{"formula": "Mo1 Te4 V1", "sg": "P3̄m1", "case": "neutral missing Te atom (Va_Te) (site 4 of 4), 36-atom cell", "xc": "r²SCAN+rVV10", "mean outward NN displacement Δr around the defect [Å]": 0.472, "displacement d_max of the most displaced host atom [Å]": 1.738}